Simulation summary

We ran r2SCAN+rVV10 on AgBO4Zn2 in Pmn21, orthorhombic and found that its bulk modulus B0 is 168 GPa.

When Bi8Se9 in R-3m, rhombohedral is calculated with r2SCAN+rVV10, the bulk modulus B0 is 35 GPa.

We ran r2SCAN+rVV10 on InTaSe2 in P-6m2 and found that its bulk modulus B0 is 54 GPa.

We ran r2SCAN+rVV10 on Ag4Se5Te in I4/m, tetragonal and found that its bulk modulus B0 is 75 GPa.

We ran r²SCAN on Al9Co8Ti13 in R3m, rhombohedral and found that its bulk modulus B0 is 153 GPa.

When BGdN2 in R-3c, rhombohedral is calculated with r²SCAN, the bulk modulus B0 is 165 GPa.

We ran r²SCAN on Fe8GaHf3 in R3m, rhombohedral and found that its bulk modulus B0 is 150 GPa.

We ran r²SCAN on Fe4Ni5Zn in Pmmm, orthorhombic and found that its bulk modulus B0 is 188 GPa.

We ran r2SCAN+rVV10 on La2SbSn in Cmcm, orthorhombic and found that its bulk modulus B0 is 58 GPa.

We ran r²SCAN on GeLi3Mg5Sb3 in R3m, rhombohedral and found that its bulk modulus B0 is 43 GPa.

When enargite-type copper selenophosphate is calculated with r2SCAN+rVV10, the bulk modulus B0 is 76 GPa.

We ran r2SCAN+U on Sc7InCr8Te8O48 in P-1 and found that its bulk modulus B0 is 178 GPa.

Experimentally, ZnS (F-43m) has a bulk modulus of 76.9 GPa (sphalerite). We ran r2SCAN+rVV10 on zinc-blende ZnS and found that its bulk modulus B0 is 81 GPa.

We ran r²SCAN on Sc4Pd3In in R-3m and found that its bulk modulus B0 is 107 GPa.

We ran r²SCAN on AsNa3Se3 in P213, cubic and found that its bulk modulus B0 is 21 GPa.

When Co8Ga3Mn4Si in R-3m, rhombohedral is calculated with r²SCAN, the bulk modulus B0 is 205 GPa.